Within HSEsol, a neutral Ag-on-In antisite in InAgMg3 (Pm-3m) (30-atom cell) is found to have a DOS within ~0.4 eV of E_F of 0.287 states/eV per atom. TaV4S8 (C2/m) was studied in PBEsol (remark: doubtful: it relaxed to a cell whose proportions differ from the given one's by over 8%), where its DOS within ~0.4 eV of E_F equals 0.712 states/eV per atom, its spin polarization P close to the Fermi level equals 2.98 %, its maximum spin magnetic moment on a single atom equals 0.145 Bohr magnetons and its enthalpy of mixing ΔH_mix from the C2/m end members V5S8 and Ta5S8 equals 25.40 meV per atom.